Calculated properties

amorphous SiO₂ surface with 4.1 OH groups per square nanometer, reaction O-H* + O-SiMe(OMe)2* → (O)2SiMe(OMe)* + MeOH (later ligand exchange; following O-H* + SiMe(OMe)3 → O-SiMe(OMe)2* + MeOH; the grafted Si is bonded to one O of the surface), 1.45 nm² cell by r2SCAN+rVV10 (remark: one patch of a glass that a learned potential made; charges from the smooth valence density) -> effective Bader charge at the TS geometry of the Si atom taking part in the reaction 3.12 e